Computed values

At the r2SCAN+rVV10 level, PtGeS4 (C2/m) shows a shear modulus μ of 32.2 GPa, a Young's modulus of 78.8 GPa, a Poisson's coefficient ν of 0.22, a calculated density of 5.61 g/cm3, a bulk modulus of elasticity of 32.0 GPa and an elastic anisotropy index Aᵁ of 5.9.

At the r2SCAN+rVV10 level, Na2RbAs (Pmmn) shows a mh* along a of 0.46 m0, an effective mass of holes in the b direction of 3.2 m0 and a mh* along c of 16 m0.

At the DFT-r2SCAN level, Cd11Ce (Pm-3m) shows a distance between nearest cadmium atoms of 2.89 Å and a dNN(Ce–Cd) of 3.53 Å.

According to DFT-r2SCAN, HoTlRb2F6 (I4/m) has an average partial charge on rubidium by Bader partitioning of 0.91 e, an average partial charge on thallium by Bader partitioning of 0.87 e, an average partial charge on holmium by Bader partitioning of 2.33 e and an average partial charge on fluorine by Bader partitioning of -0.84 e.

At the r2SCAN+rVV10 level, Fr2IBr (R-3m) shows an atomic volume of 54.6 Å3/atom.

According to DFT-r2SCAN, AuTi3O (Cmcm) has an average partial charge on titanium by Bader partitioning of 1.23 e, an average partial charge on gold by Bader partitioning of -2.15 e and an average partial charge on oxygen by Bader partitioning of -1.53 e.

According to r2SCAN+rVV10, PbBa3Cl8 (I4/mmm) has a density of states effective mass for electrons of 4.2 m0, a conduction band effective density of states Nc at 300 K of 2.2e+20 cm^-3, an energy distance from the lowest conduction band to the next of 0.19 eV, a mh* of 2.0 m0, a hole density-of-states effective mass of 2.9 m0 and an effective valence band density of states (300 K) of 1.3e+20 cm^-3.

At the DFT-r2SCAN level, NiMg5 (C2/m) shows a spectral width of the indefinite-permittivity range of 0.00 eV and a mean interband ε″ (800–2500 nm) of 45.

According to DFT-r2SCAN, Mo2TaB4 (Immm) has a L* (CIELAB colour) of 84, a CIE 1976 a* coordinate of 1, a CIELAB b* of 11 and a chroma in the CIE L*a*b* colour space of 11.

According to DFT-r2SCAN, Mo2K2O7 (P-1) has a rate of change of the band gap with pressure of -40.8 meV/GPa, a calculated V(dE_g/dV) of 1.25 eV, a calculated dE_g^dir/d ln V of 1.27 eV and a bulk modulus of elasticity of 30.7 GPa.

At the DFT-r2SCAN level, AlHf2ScC (P4/mmm) shows a 3d orbital population per Sc atom (occupied states) of 1.8, a scandium 3d band centre (filled states only, Fermi level at zero) of -2.35 eV, a 5d orbital population per Hf atom (occupied states) of 3.0, a hafnium 5d band centre (filled states only, Fermi level at zero) of -2.63 eV, a 3p orbital population per Al atom (occupied states) of 2.6 and an aluminum 3p band centre (filled states only, Fermi level at zero) of -2.39 eV.

According to DFT-r2SCAN, Cu4Ni2Sc (I4/mmm) has an electric field gradient Vzz at Sc of -0.01 ×10²¹ V/m², an electric field gradient Vzz at Ni of -1.03 ×10²¹ V/m², a quadrupole asymmetry parameter for nickel of 0.00, a Ni quadrupolar coupling magnitude of 4.03 MHz, a max. NQR freq. (Ni) of 2.01 MHz and an electric field gradient Vzz at Cu of 4.20 ×10²¹ V/m².

According to DFT-r2SCAN, TiIr7 (Fm-3m) has a shear modulus μ of 225 GPa, a Young's modulus of 555 GPa, a Poisson's coefficient ν of 0.23, a calculated density of 20.3 g/cm3, a bulk modulus of elasticity of 348 GPa and an elastic anisotropy index Aᵁ of 0.29.

At the DFT-r2SCAN level, ZrAuAl (P-62m) shows a 4d orbital population per Zr atom (occupied states) of 3.0, a zirconium 4d band centre (filled states only, Fermi level at zero) of -2.56 eV, a 5d orbital population per Au atom (occupied states) of 9.4, a gold 5d band centre (filled states only, Fermi level at zero) of -6.16 eV, a 3p orbital population per Al atom (occupied states) of 2.6 and an aluminum 3p band centre (filled states only, Fermi level at zero) of -3.65 eV.

At the r2SCAN+rVV10 level, ZnCs4S3 (P21/c) shows a dNN(Zn–S) of 2.25 Å and a dNN(Cs–S) of 3.37 Å.

According to DFT-r2SCAN, Ga2AuCa2 (C2/m) has a distance between nearest gallium atoms of 2.54 Å, a dNN(Au–Ga) of 2.61 Å, a dNN(Ca–Au) of 3.12 Å and a dNN(Ca–Ga) of 3.13 Å.

At the DFT-r2SCAN level, Pu2CeH8 (Immm) shows a calculated band gap with SOC of 0.00 eV.

According to DFT-r2SCAN, Rh4La3Si4 (Immm) has a reflectance (λ = 450 nm) of 45 %, a reflectance (λ = 550 nm) of 41 %, a reflectance (λ = 633 nm) of 49 % and a reflectance (λ = 650 nm) of 52 %.

At the r2SCAN+rVV10 level, In2MgBa2P4 (C2/m) shows a stiffness coefficient c46 of 8.1 GPa.

According to DFT-r2SCAN, Sn2Al2GaRhSc3 (Amm2) has a 5p orbital population per Sn atom (occupied states) of 3.1 and a tin 5p band centre (filled states only, Fermi level at zero) of -3.23 eV.

According to r2SCAN+rVV10, InCdSbSe (R3m) has an electric field gradient Vzz at Sb of -3.38 ×10²¹ V/m², a quadrupole asymmetry parameter for antimony of 0.00, a Sb quadrupolar coupling magnitude of 44.3 MHz, a max. NQR freq. (Sb) of 13.3 MHz, an electric field gradient Vzz at Se of 2.98 ×10²¹ V/m² and a quadrupole asymmetry parameter for selenium of 0.00.

At the DFT-r2SCAN level, NbRh2Al3 (P4/mmm) shows a volume-normalized absorption cross section of a small nanosphere in water (400–700 nm) of 16 μm²/μm³ and a volume-normalized absorption cross section of a small nanosphere in water (700–1350 nm) of 5.3 μm²/μm³.

At the DFT-r2SCAN level, CoFe7 (Immm) shows a Fermi-level density of states of 0.58 per eV per atom.

According to r2SCAN+rVV10, BaUCuAs3 (Cmcm) has an electric field gradient Vzz at Ba of -2.39 ×10²¹ V/m², a quadrupole asymmetry parameter for barium of 0.75, a Ba quadrupolar coupling magnitude of 13.7 MHz, a max. NQR freq. (Ba) of 7.45 MHz, an electric field gradient Vzz at Cu of -0.77 ×10²¹ V/m² and a quadrupole asymmetry parameter for copper of 0.93.